compound & space group & functional & remark & energy relative to the composition-weighted average of Cs$_{3}$H$_{2}$F and Na$_{3}$H$_{2}$F in their I4/mmm forms [meV/atom] \\
\hline
Cs$_{5}$NaH$_{4}$F$_{2}$ & #65 & LDA & doubtful: the cell and its end members may not have kept one structure & 54.19 \\